At the DFT-r2SCAN level, the (0001) surface plane of Ti2Cr2C3 (space group R-3m) (spin-restricted) shows a surface energy of 2.43 J/m2. According to DFT-HSE06, Ga4SnSb2Se (space group I-42m) has a computed band gap of 0.57 eV. At the DFT-r2SCAN level, Zr15IrO32 (space group P1) shows a shear modulus of 84 GPa and a Young's modulus of 224 GPa. At the r2SCAN+rVV10 level, the (31-2) surface plane of Sc4TaN5 (space group C2/m) shows a work function of 2.24 eV.